We ran DFT (LDA) on Cs2NaP (space group P6_3/mmc) (remark: doubtful: it relaxed to a cell whose proportions differ from the given one's by over 8%) and found that its CBM effective mass is 0.18 mₑ.
We ran PET-OMAD-S (machine-learned potential) on Mg2PtAg (space group P4/mmm) and found that its Hill shear modulus is 34.66 GPa, its E_Hill is 91.74 GPa, its elastic modulus C11 is 124.9 GPa, its elastic modulus C12 is 62.42 GPa, its elastic modulus C13 is 78.42 GPa and its elastic modulus C33 is 94.84 GPa.
When Ag2Ga2S3Te (space group C2) (biaxially strained by +1.5% in the (010) plane, cell otherwise fixed) is calculated with PET-OMat-S (machine-learned potential) (remark: without LO-TO splitting), the highest phonon wavenumber at q = 0 (without LO–TO splitting) is 301 cm⁻¹.
When WMo2 (space group P-1) (under biaxial strain of -3% in the (010) plane) is calculated with DFT (LDA), the electronic density of states near the Fermi level (within about 0.2 eV) is 0.587 states/eV per atom.
When Na2LiFe3O6 (space group C2/m) is calculated with MACE-MPA-0 (machine-learned potential), the Hill shear modulus is 67.53 GPa, the E_Hill is 171.3 GPa, the ω_max(Γ) of the simulation cell is 498.5 cm⁻¹, the Hill-averaged Poisson ratio is 0.269, the longitudinal acoustic velocity (polycrystalline average) is 7.244 km s⁻¹ and the S-wave velocity of the polycrystalline material is 4.076 km s⁻¹.
We ran HISS on Ga2NP (space group R3m) (under biaxial strain of -3% in the (0001) plane) and found that its theoretical band gap is 0.00 eV.
When Al3B2As5 (space group Imm2) is calculated with DFT-PBEsol, the volume per atom is 18.8 Å3/atom.
When Bi3GaO (space group Pm-3m) is calculated with vdW-DF3-opt1, the volume per atom is 24.4 Å3/atom.
When Ag3AuTeSe (space group R3) (under biaxial strain of -1.6% in the (0001) plane) is calculated with M08-HX, the theoretical Eg (direct) is 4.022 eV.
When MoMnIrNi (space group Pmmm) is calculated with MACE-MPA-0 (machine-learned potential), the compression modulus is 238 GPa.
When SrMgC2O6 (space group R-3) is calculated with TASK, the theoretical band gap is 6.62 eV.
When TaVNb2W2C6 (space group Amm2) is calculated with rev-vdW-DF2 (remark: doubtful: it includes the strain energy of another functional's geometry), the energy relative to the composition-weighted average of TaNbWC3 and VNbWC3 in their I4mm forms is 4.865 meV per atom.
We ran GFN1-xTB (tight binding) on MoTi5N6 (space group P4/mmm) and found that its wavenumber of the lowest-lying optical phonon at the Brillouin zone centre (negative if imaginary) is -159.2 cm⁻¹.
We ran DFT-PBEsol on IrPtAl2 (space group P4/mmm) and found that its Debye temperature derived from elastic moduli is 389.1 K.
We ran DFT-PBEsol on Fe3RuCu2Al6 (space group I4mm) and found that its formation energy per atom is -0.38 eV/atom.
We ran DFT-PBEsol on RbSbTe2 (space group R3m) (remark: doubtful) and found that its static dielectric constant ε0 is 34.5.
We ran DFT-r2SCAN on BeZnTe2 (space group Pmc2_1) and found that its CBM effective mass is 0.32 mₑ.
When Ti4Ag3Hg (space group I4/mmm) is calculated with DFT-HSE06 (remark: without LO-TO splitting), the highest phonon wavenumber at q = 0 (without LO–TO splitting) is 257 cm⁻¹.
We ran r2SCAN+SOC on WCu (space group P-1) and found that its formation energy per atom is 0.43 eV/atom.
When Ag6InSb (space group P-6m2) is calculated with DFT-HSE06, the electronic density of states near the Fermi level (within about 0.2 eV) is 0.193 states/eV per atom.
When Sr2OIBr (space group Ima2) is calculated with DFT-PBEsol, the static dielectric constant ε0 is 11.0.
When Sn2GeSi (space group Pmm2) (biaxially strained by +1.5% in the (001) plane, cell otherwise fixed) is calculated with GFN1-xTB (tight binding), the strain energy is 5.690 meV per atom and the mean biaxial stress (tension positive) is 2.128 GPa.
We ran PET-MAD-S 1.6 (machine-learned potential) on Rh3In (space group P6_3/mmc) and found that its formation energy per atom is -0.16 eV/atom.
When Cd3HgS3Te (space group P3m1) is calculated with PET-OMAD-S (machine-learned potential), the volume per atom is 27.1 Å3/atom.